Co-Fe compound CoFe [Cmmm] / optB88-vdW / density of states within about 0.2 eV of the Fermi level 0.931 states/eV per atom / mean Fermi velocity 3.522 10⁵ m/s / spin polarisation near the Fermi level -64.92 % / largest spin moment on one atom 2.546 μB / energy relative to the Amm2 structure 1.31 meV/atom; vs expt.: Fe0.5Co0.5 (alloy): ordered moment = 2.9 μB (for Fe, neutron diffraction)
cesium cadmium zinc oxide (Cs<sub>2</sub>CdZnO<sub>3</sub>) [Pc] / DFT-PBEsol / formation energy -1.2 eV per atom
Pt2NiCu9 [P4/mmm], -3% biaxial strain in the (110) plane / DFT-r2SCAN (remark: doubtful) / density of states within about 0.4 eV of the Fermi level 0.411 states/eV per atom
ordered PbS<sub>0.5</sub>Se<sub>0.5</sub> [P2<sub>1</sub>/m], -2.4% uniaxial strain along [001] / DFT-PBE / longest distance from Pb to its first shell of neighbours 3.106 Å / mean transverse strain 0.820 %
SnSi2CGe2 [I-4m2] / LAK (remark: doubtful) / density of states within about 0.2 eV of the Fermi level 0.180 states/eV per atom
Hf8C3N3 [C2/m], C2/m order with 67% unlike pairs / DFT-r2SCAN / calculated band gap 0.0 eV
α-PbF2 [Pnma] / DFT-PBE / hole mass (harmonic mean over directions) 1.731 m_e
lithium lead gallium telluride (Li<sub>3</sub>PbGaTe<sub>4</sub>) [P-43m] / DFT-PBEsol (remark: doubtful) / hole mass (harmonic mean over directions) 0.476 m_e